First-principles data

Within rev-vdW-DF2, 4 ML MoS2 with layer sequence (AbA)(BcB)(CaC)(AbA) (stacking read from the bottom up, capitals denote anions, electrostatically doped in a symmetric double-gate geometry, carrier temperature 300 K, ions clamped) (remark: not checked against measurements) is found to have a fraction of the 2DHG in layer 3 from the bottom at sheet density p_s = 1×10¹³ cm⁻² of 0.46, a fraction of the 2DHG in layer 4 from the bottom at sheet density p_s = 1×10¹³ cm⁻² of 0.21, a fraction of the 2DHG in layer 1 from the bottom at sheet density p_s = 0.3×10¹³ cm⁻² of 0.04, a fraction of the 2DHG in layer 2 from the bottom at sheet density p_s = 0.3×10¹³ cm⁻² of 0.26, a fraction of the 2DHG in layer 3 from the bottom at sheet density p_s = 0.3×10¹³ cm⁻² of 0.49 and a fraction of the 2DHG in layer 4 from the bottom at sheet density p_s = 0.3×10¹³ cm⁻² of 0.20.